DFT results

Task: estimate the r²SCAN result for the Ni impurity in Cu at T = 850 K.
Answer: GB segregation free energy -0.065 eV, lowest site segregation energy ΔE<sub>seg</sub> -0.027 eV and ΔV per solute atom -1.34 Å³

Task: estimate the r²SCAN result for the B impurity in Ag at T = 700 K.
Answer: GB segregation free energy -0.304 eV, lowest site segregation energy ΔE<sub>seg</sub> -0.742 eV and ΔV per solute atom 11.0 Å³

Task: estimate the r²SCAN result for the Ga impurity in Al at T = 650 K.
Answer: GB segregation free energy -0.240 eV, lowest site segregation energy ΔE<sub>seg</sub> -0.300 eV and ΔV per solute atom 0.991 Å³

Q: What does r²SCAN give for the Pd impurity in Ni at T = 700 K?
A: The GB segregation free energy is -0.388 eV, the lowest site segregation energy ΔE<sub>seg</sub> is -0.669 eV and the ΔV per solute atom is 5.12 Å³.

Task: estimate the r²SCAN result for the In impurity in Cu at T = 400 K.
Answer: GB segregation free energy -0.603 eV, lowest site segregation energy ΔE<sub>seg</sub> -0.925 eV and ΔV per solute atom 9.81 Å³

Task: estimate the r²SCAN result for the Li impurity in Al at T = 600 K.
Answer: GB segregation free energy -0.195 eV, lowest site segregation energy ΔE<sub>seg</sub> -0.215 eV and ΔV per solute atom 0.277 Å³

Q: What does r²SCAN give for the Hf impurity in Ni at T = 400 K?
A: The GB segregation free energy is -0.982 eV, the lowest site segregation energy ΔE<sub>seg</sub> is -1.10 eV and the ΔV per solute atom is 9.13 Å³.

Task: estimate the r²SCAN result for the Bi impurity in Ni at T = 800 K.
Answer: GB segregation free energy -1.13 eV, lowest site segregation energy ΔE<sub>seg</sub> -1.53 eV and ΔV per solute atom 12.6 Å³

Task: estimate the r²SCAN result for the Ge impurity in Ag at T = 600 K.
Answer: GB segregation free energy -0.231 eV, lowest site segregation energy ΔE<sub>seg</sub> -0.431 eV and ΔV per solute atom 0.09 Å³

Q: What does r²SCAN give for the Zr impurity in Cu at T = 600 K?
A: The GB segregation free energy is -1.04 eV, the lowest site segregation energy ΔE<sub>seg</sub> is -1.22 eV and the ΔV per solute atom is 11.8 Å³.

Q: What does r²SCAN give for the Ru impurity in Ni at T = 900 K?
A: The GB segregation free energy is -0.238 eV, the lowest site segregation energy ΔE<sub>seg</sub> is -0.385 eV and the ΔV per solute atom is 4.19 Å³.

Task: estimate the r²SCAN result for the Ca impurity in Cu at T = 400 K.
Answer: GB segregation free energy -1.38 eV, lowest site segregation energy ΔE<sub>seg</sub> -1.51 eV and ΔV per solute atom 14.2 Å³

Task: estimate the r²SCAN result for the Mg impurity in Pt at T = 600 K.
Answer: GB segregation free energy 0.039 eV, lowest site segregation energy ΔE<sub>seg</sub> -0.188 eV and ΔV per solute atom -0.526 Å³

Q: What does r²SCAN give for K in Ag at 400 K?
A: The GB segregation free energy is -0.838 eV, the lowest site segregation energy ΔE<sub>seg</sub> is -0.980 eV and the ΔV per solute atom is 15.1 Å³.

Task: estimate the r²SCAN result for the Ga impurity in Cu at T = 550 K.
Answer: GB segregation free energy -0.226 eV, lowest site segregation energy ΔE<sub>seg</sub> -0.296 eV and ΔV per solute atom 2.93 Å³

Q: What does r²SCAN give for the Ti impurity in Cu at T = 550 K?
A: The GB segregation free energy is -0.428 eV, the lowest site segregation energy ΔE<sub>seg</sub> is -0.527 eV and the ΔV per solute atom is 5.16 Å³.